Calculated properties

formula & symmetry & method & remark & result \\
\hline
ScAg$_3$As$_2$O$_8$ & C2/m & LAK & doubtful & direction-averaged hole mass m$_h$ (harmonic mean) 4.051 m_e \\
Ti$_3$VGa$_2$N$_2$ & P3m1 & SG4 & - & DOS within ~0.2 eV of E$_F$ 0.509 states/eV per atom \\